{"compound": "trigonal Sn4SeS7", "space_group": "P3m1", "system": "2D sheet, 2 layers", "method": "GLLB-SC", "calculated band gap Eg [eV]": 2.35}
{"compound": "tetragonal AlNaGe", "space_group": "P4/nmm", "method": "GGA-PBE", "calculated band gap Eg [eV]": 0.00}